Calculated properties

- TiNF (P21/c): DD-r2SCANH excess of the smallest direct bandgap over the fundamental bandgap at the DD-r2SCANH level 0.46 eV
- Rh3In (P6_3/mmc, No. 194): r²SCAN average volume per atom 15.1 Å3/atom
- KLiBe2Sb2 (P-3m1), temperature: 300, grain: 50: Boltzmann equation in PET-MAD, on a structure that the potential relaxed and DFT didn't off-diagonal share of the lattice thermal conductivity at 300 K in an MLIP-based BTE calculation 2 %, τ_4ph⁻¹/τ_tot⁻¹ for heat-carrying phonons at T = 300 K (machine-learned potential, Boltzmann equation) 15 %, thermal-conductivity-weighted median phonon mean free path at 300 K from the BTE with a machine-learning interatomic potential 20.5 nm, mean phonon thermal conductivity κ_ph at 300 K and 50 nm grain size from the Boltzmann transport equation with a machine-learned interatomic potential 3.12 W/mK
- TiAsTe (Immm, No. 71): r²SCAN E_f -0.76 eV per atom